With EAM (force field), we obtain for TaTiMo10 in I4/mmm an isotropic shear modulus μ (Hill approximation) of 111.9 GPa, a Hill Young's modulus E$_H$ of 290.8 GPa, a highest Γ-point phonon frequency of the simulation cell of 283.3 cm-1 and a mixing enthalpy with respect to P4/mmm TiMo$_5$ and P4/mmm TaMo$_5$ of 8.804 meV atom⁻¹.

Calculations on rhombohedral ordered Zn$_{0.5}$Cd$_{0.5}$Ge$_{0.5}$Si$_{0.5}$O$_3$ in No. 146 with GGA-PBE yield a density of 5.820 g cm⁻³, an average nearest-neighbor distance of 1.880 Å, a lattice parameter along the a axis of 5.008 Å and a mean Cd–neighbor distance (3 nearest neighbors) of 2.194 Å.

Calculations on rhombohedral ordered GeTe$_{0.25}$Se$_{0.75}$ in No. 160 with GGA-PBEsol yield a C$_{44}$ of 33.78 GPa, a highest Γ-point phonon frequency of the simulation cell of 143.0 cm-1, a Voigt-Reuss-Hill Poisson ratio ν$_{VRH}$ of 0.237, a v$_L$ (polycrystal) of 3.839 km s⁻¹, a transverse acoustic velocity v$_T$ in polycrystalline form of 2.254 km s⁻¹ and a Debye temperature from elastic constants of 258.1 K.

Calculations on TaMoS4 in P-6m2 with DFT-LDA yield a near-Fermi-level density of states (DOS, window half-width ≈ 0.4 eV) of 0.335 states/eV per atom.

Calculations on an Al substitutional on C (Al$_\text{C}$) in rhombohedral Si$_7$C in No. 146 (on 1 of 4 sublattice sites) with r²SCAN yield a near-Fermi-level density of states (DOS, window half-width ≈ 0.4 eV) of 0.138 states/eV per atom.

With GGA-PBE, we obtain for orthorhombic HfO$_2$(100) in No. 29 (13.2 Å thin film) an IP of 7.01 eV.

Calculations on orthorhombic Ta$_2$Si in No. 72 (-1% biaxial strain in the (100) plane) with DFT-LDA yield a near-Fermi-level density of states (DOS, window half-width ≈ 0.4 eV) of 0.585 states/eV per atom.

Calculations on neutral Se on the S site (Se$_\text{S}$) in trigonal ordered Hg$_{0.5}$Zn$_{0.5}$S$_{0.5}$Se$_{0.5}$ in No. 156 (36-atom simulation cell) with HSE yield a calculated widest band gap in the vicinity of the Fermi level of 0.929 eV and a calculated energy gap between occupied and unoccupied states of 0.929 eV.